Calculated properties

[harmonic transition-state theory on optB88-vdW//rev-vdW-DF2] the reaction MoO2Br2* → MoOBr2* + O* on Mo(321) precovered with 12.6 NH per nm², 1.11 nm² cell (remark: the same calculation in rev-vdW-DF2 missed its lab check on clean surfaces' barriers; it may split as it lands; a ligand has nearly left the adsorbed molecule; the barrier may be far too high, as the top wasn't joined to the reactant; no saddle, as the path falls straight to the products; may be too fast, as any rise to the separated fragments isn't counted): log10(kf/s⁻¹) at 200 °C = 5.7, log10(kf/s⁻¹) at 300 °C = 6.8, log10(kf/s⁻¹) at 400 °C = 7.6
[harmonic transition-state theory on RPBE//rev-vdW-DF2] reaction CH3OH* → CH3* + OH* on Ru(10-15) precovered with 2.2 tmm per nm², 1.35 nm² cell, tmm: trimethylenemethane (remark: the layer rearranges into a lower form than its reference; the layer has a lower arrangement that the search missed; counts from the reactant's rearranged layer; the search may have missed a lower arrangement of the layer): log10(kf/s⁻¹) at 200 °C = -3.7, log10(kf/s⁻¹) at 300 °C = -0.9, log10(kf/s⁻¹) at 400 °C = 1.1
[harmonic transition-state theory on RPBE//rev-vdW-DF2] the reaction Ir(CH2CHCHCH2)(Cp)* + O* → Ir(CH2CHCCH2)(Cp)* + OH* on Ir(111) precovered with 7.4 O per nm², 1.61 nm² cell (remark: the barrier may be too high, as the path starts above the reactants' lowest state; a lower path, on which other bonds change too, may exist; may be too fast, as any rise to the separated fragments isn't counted): log10 k_fwd (s⁻¹ per site, unit coverages) at 200 °C = -3.4, log10 k_fwd (s⁻¹ per site, unit coverages) at 300 °C = -0.3, log10 k_fwd (s⁻¹ per site, unit coverages) at 400 °C = 1.8
[harmonic transition-state theory on r²SCAN+rVV10//rev-vdW-DF2] loss of one H atom from adsorbed CCHCHCHCC to the Rh(100) surface, leaving CCCHCHCC* and H* (remark: the same calculation in rev-vdW-DF2 missed its lab check on barriers): log10(kf/s⁻¹) at 200 °C = 10.0, log10(kf/s⁻¹) at 300 °C = 10.5, log10(kf/s⁻¹) at 400 °C = 10.9, log10(k_rev/s⁻¹) at 300 °C, per site at unit coverages = 6.5